* amorphous HfO2 with a surface fluorine density of 6.7 nm⁻², Cl atom (bonded to 2 Hf of the surface) of reacted SiCl4 (split into Cl3Si (on O) and Cl (on Hf)), adsorbate coverage of 0.84 per nm²: r2SCAN on r2SCAN+rVV10 geometries (remark: one small patch, and a learned potential made the glass; the surface is metastable, as it has a lower form; other products may be lower) initial-state Bader charge of Cl (no core hole) -0.68 e, net Bader charge of the core-ionized chlorine atom, core-hole charge included 0.06 e, Bader electron gain ΔN of the adsorbate in response to core ionization (overestimates the transferred charge) 0.24
* adsorbate-free Co (0001) facet, Cl atom (bonded to Mo) of intact adsorbed MoOCl4, adsorbate coverage of 1.19 per nm²: r2SCAN on r2SCAN+rVV10 geometries (remark: at best metastable, as a reacted form is lower; a charge-transfer final state, so the main line may lie higher) net Bader charge of the core-ionized chlorine atom, core-hole charge included 0.02 e, Bader electron gain ΔN of the adsorbate in response to core ionization (overestimates the transferred charge) 0.93
* tungsten disilicide in I4/mmm, Cl diffusing interstitially, at the highest saddle for in-plane diffusion in (001), Cl coordinated by 2 Si and 3 W, host Si displaced off lattice sites: r2SCAN meta-GGA partial charge on chlorine from Bader analysis -1.12 e, Cl Bader volume 14.0 Å^3
* pristine (10-10) facet of β-phase Si3N4, Cl atom (in Cl2Si; bonded to Si; one of 2 alike) of reacted SiCl4 (split into Cl2Si (on N) and 2 × Cl (on Si)), adsorbate coverage of 0.76 per nm²: r2SCAN on r2SCAN+rVV10 geometries (remark: other products may be lower) initial-state Bader charge of Cl (no core hole) -0.74 e, net Bader charge of the core-ionized chlorine atom, core-hole charge included 0.02 e, Bader electron gain ΔN of the adsorbate in response to core ionization (overestimates the transferred charge) 0.19
* dehydrated a-SiO2 (strained, exposed Si sites, 1.4 free OH nm⁻²), Cl atom (bonded to Hf, and to Si of the surface; Cl-Hf 2.65 Å, Cl-surface Si 2.21 Å) of intact adsorbed HfCp2Cl2, adsorbate coverage of 0.69 per nm²: r2SCAN on r2SCAN+rVV10 geometries (remark: one small patch, and a learned potential made the glass; the surface is metastable, as it has a lower form) initial-state Bader charge of Cl (no core hole) -0.71 e, net Bader charge of the core-ionized chlorine atom, core-hole charge included -0.01 e, Bader electron gain ΔN of the adsorbate in response to core ionization (overestimates the transferred charge) 0.14
* AlN(0001) with 0.75 F per top-layer Al atom, Cl atom (bonded to Ti; one of 2 alike) of intact adsorbed TiCl4, adsorbate coverage of 1.00 per nm²: r2SCAN on r2SCAN+rVV10 geometries (remark: the slab has an unscreened polarization field; a bond of the surface opens) initial-state Bader charge of Cl (no core hole) -0.40 e, net Bader charge of the core-ionized chlorine atom, core-hole charge included 0.15 e, Bader electron gain ΔN of the adsorbate in response to core ionization (overestimates the transferred charge) 0.19
* clean Ge(100)-p(2×2) with buckled dimers, Cl atom (in Cl3Si; bonded to Si; one of 3 alike) of the adsorbed product of the step SiCl3* → SiCl2* + Cl* (earlier: Si2Cl6 dissociates at its bond to SiCl3; SiCl3 = trichlorosilyl), adsorbate coverage of 0.78 per nm²: r2SCAN on r2SCAN+rVV10 geometries (remark: the product may have lower forms) initial-state Bader charge of Cl (no core hole) -0.75 e, net Bader charge of the core-ionized chlorine atom, core-hole charge included -0.02 e, Bader electron gain ΔN of the adsorbate in response to core ionization (overestimates the transferred charge) 0.32, highest minus lowest initial-state Cl 2p3/2 core-level shift (CLS) among like atoms 0.15 eV
* iridium monosilicide in Pnma, bound Cl–vacancy pair, with the vacancy on the Si site,, Cl with 6 Ir and 2 Si neighbors: r2SCAN meta-GGA partial charge on chlorine from Bader analysis -0.40 e, Cl Bader volume 15.1 Å^3
* bare β-Ga2O3(010), Cl atom (bonded to Ga of the surface) of reacted SiH2Cl2 (split into SiH2 (on O) and 2 × Cl (on Ga)), coverage 0.73 per nm²: r2SCAN on r2SCAN+rVV10 geometries (remark: the surface is metastable, as it has a lower form; other products may be lower) initial-state Bader charge of Cl (no core hole) -0.58 e, net Bader charge of the core-ionized chlorine atom, core-hole charge included 0.12 e, Bader electron gain ΔN of the adsorbate in response to core ionization (overestimates the transferred charge) 0.29
* adsorbate-free Rh (111) facet, Cl atom (bonded to P, and to Rh of the surface) of intact adsorbed PCl3, adsorbate coverage of 1.01 per nm²: r2SCAN on r2SCAN+rVV10 geometries (remark: at best metastable, as a reacted form is lower) initial-state Bader charge of Cl (no core hole) -0.44 e, net Bader charge of the core-ionized chlorine atom, core-hole charge included 0.01 e, Bader electron gain ΔN of the adsorbate in response to core ionization (overestimates the transferred charge) 0.74
* adsorbate-free Cu (100) facet, Cl atom (bonded to 4 Cu of the surface) of reacted SiCl4 (split into Cl3Si (on Cu) and Cl (on Cu)), adsorbate coverage of 0.99 per nm²: r2SCAN on r2SCAN+rVV10 geometries (remark: other products may be lower) initial-state Bader charge of Cl (no core hole) -0.56 e, net Bader charge of the core-ionized chlorine atom, core-hole charge included -0.04 e, Bader electron gain ΔN of the adsorbate in response to core ionization (overestimates the transferred charge) 0.55